GGA-PBEsol gives TiCrSe2 (P-31m) (remark: doubtful) a bulk modulus B of 74 GPa.
HSE predicts that Ta2PtAl3 (R-3m) (on the lattice of Ta2CoAl3) has a density of states N(E) averaged over approximately EF ± 0.2 eV of 0.271 states/eV per atom.
SevenNet-0 (machine-learned potential) predicts that Cs2RbMg3H9 (R-3m) (-2% uniaxial strain along [11-20]) has an average volume per atom of 16.3 Å³/atom.
GGA-PBEsol predicts that CsRbTeSe (P3m1) (remark: doubtful) has a static dielectric constant κ of 6.7.
r²SCAN+D3(BJ) gives Na2CdSnSe3S (P1) (remark: doubtful: it includes the strain energy of another functional's geometry) a heat of formation of -0.91 eV atom⁻¹.
GGA-PBEsol gives LaAuSi (Pmmm) a bulk modulus B of 96 GPa.
r²SCAN predicts that Pt3Al (Pm-3m) (-0.75% uniaxial strain along [111]) has a min. optical phonon freq. at Γ (imag. as negative) of 98.35 cm⁻¹.
MS0 gives As2S3 (C2/m) a calculated energy band gap of 1.09 eV. Experiment gives As2S3 (monoclinic, P21/c) a band gap of 2.5 eV.
LDA (VWN) gives ScNb2Mo (Immm) a calculated energy band gap of 0.00 eV.
r²SCAN predicts that Cd3ZnSTe3 (R3m) (+3% biaxial strain in the (11-20) plane) has an average volume per atom of 32.1 Å³/atom.
MACE-MPA-0 (machine-learned potential) gives CaGeN (P4/nmm) (+2% uniaxial strain along [001]) a strain energy per atom of 4.141 meV per atom and an axial stress under uniaxial loading (tensile positive) of 4.024 GPa.
HSE gives GaAlBP3 (P3m1) (+1.5% biaxial strain in the (0001) plane) a calculated energy band gap of 1.79 eV.